First-principles data

Boltzmann equation in r2SCAN+U run on NiO6TeTi (#163) (remark: without scattering by spins) finished: maximum-to-minimum directional phonon thermal conductivity ratio at 300 K from r²SCAN+U = 1.21, smallest eigenvalue of the κ_lat tensor (r2SCAN+U, T = 300 K) = 6.69 W/mK, r2SCAN+U BTE lattice thermal conductivity κ_lat at 300 K, averaged over x, y and z = 7.65 W/mK
Boltzmann equation in r2SCAN+U run on Ba2CaCoCr2F14 (#15) (remark: without scattering by spins) finished: maximum-to-minimum directional phonon thermal conductivity ratio at 300 K from r²SCAN+U = 1.41, smallest eigenvalue of the κ_lat tensor (r2SCAN+U, T = 300 K) = 1.08 W/mK, r2SCAN+U BTE lattice thermal conductivity κ_lat at 300 K, averaged over x, y and z = 1.28 W/mK
Boltzmann equation in r2SCAN+U run on CuO6SrTe2 (#15) (remark: without scattering by spins) finished: maximum-to-minimum directional phonon thermal conductivity ratio at 300 K from r²SCAN+U = 1.94, smallest eigenvalue of the κ_lat tensor (r2SCAN+U, T = 300 K) = 1.65 W/mK, r2SCAN+U BTE lattice thermal conductivity κ_lat at 300 K, averaged over x, y and z = 2.39 W/mK
Boltzmann equation in r2SCAN+U run on VO (vanadium monoxide) (#59) (remark: without scattering by spins) finished: maximum-to-minimum directional phonon thermal conductivity ratio at 300 K from r²SCAN+U = 1.32, smallest eigenvalue of the κ_lat tensor (r2SCAN+U, T = 300 K) = 55.59 W/mK, r2SCAN+U BTE lattice thermal conductivity κ_lat at 300 K, averaged over x, y and z = 63.84 W/mK
Boltzmann equation in r2SCAN+U run on MgNi2F6 (P-31m) (remark: without scattering by spins) finished: maximum-to-minimum directional phonon thermal conductivity ratio at 300 K from r²SCAN+U = 1.24, smallest eigenvalue of the κ_lat tensor (r2SCAN+U, T = 300 K) = 9.64 W/mK, r2SCAN+U BTE lattice thermal conductivity κ_lat at 300 K, averaged over x, y and z = 11.17 W/mK
Boltzmann equation in r2SCAN+U run on MnO6SbV (#60) (remark: without scattering by spins) finished: maximum-to-minimum directional phonon thermal conductivity ratio at 300 K from r²SCAN+U = 2.69, smallest eigenvalue of the κ_lat tensor (r2SCAN+U, T = 300 K) = 4.13 W/mK, r2SCAN+U BTE lattice thermal conductivity κ_lat at 300 K, averaged over x, y and z = 7.56 W/mK
Boltzmann equation in r2SCAN+U run on Mn(IO3)2 (manganese(II) iodate) (#4) (remark: without scattering by spins) finished: maximum-to-minimum directional phonon thermal conductivity ratio at 300 K from r²SCAN+U = 1.91, smallest eigenvalue of the κ_lat tensor (r2SCAN+U, T = 300 K) = 1.18 W/mK, r2SCAN+U BTE lattice thermal conductivity κ_lat at 300 K, averaged over x, y and z = 1.84 W/mK
Boltzmann equation in r2SCAN+U run on Ba3Fe2O6 (#139) (remark: without scattering by spins) finished: maximum-to-minimum directional phonon thermal conductivity ratio at 300 K from r²SCAN+U = 1.45, smallest eigenvalue of the κ_lat tensor (r2SCAN+U, T = 300 K) = 3.92 W/mK, r2SCAN+U BTE lattice thermal conductivity κ_lat at 300 K, averaged over x, y and z = 5.10 W/mK